DFT results

When Ce2Ni2Sn (Immm) is calculated with r2SCAN, the N(E) within ~0.2 eV of EF is 1.822 states/eV per atom, the spin polarisation near the Fermi level is 56.77 % and the maximum atom-resolved spin moment is 0.476 μB. We ran OFR2 on the (10-10) surface of Mn5Ir (P-62m) (15.1 Å film) and found that its N(E) within ~0.2 eV of EF is 1.150 states/eV per atom. We ran TM on tetragonal AgAuHf (100) (P4/nmm, no. 129) (10.3 Å thick) (remark: doubtful) and found that its N(E) within ~0.2 eV of EF is 0.536 states/eV per atom. When monoclinic RuZr5 (100) (C2/m, no. 12) (15.4 Å thick) is calculated with r2SCAN, the N(E) within ~0.2 eV of EF is 1.159 states/eV per atom. When tetragonal Zn4Pt5Zr (110) (P4/mmm, no. 123) (8.2 Å thick) is calculated with r2SCAN+SOC, the N(E) within ~0.2 eV of EF is 0.429 states/eV per atom. We ran HSE06 on tetragonal IrNb4Ti4 (I4/mmm, no. 139) and found that its N(E) within ~0.2 eV of EF is 1.057 states/eV per atom. We ran r2SCAN on trigonal nickel monoaluminide (11-20) (P3m1, no. 156) (6.8 Å thick) and found that its N(E) within ~0.2 eV of EF is 0.635 states/eV per atom. We ran optB88-vdW on a slab model of the (001) surface of Zn3Y (thickness ~10 Å, Li replacing the outermost Zn atoms) and found that its N(E) within ~0.2 eV of EF is 0.628 states/eV per atom.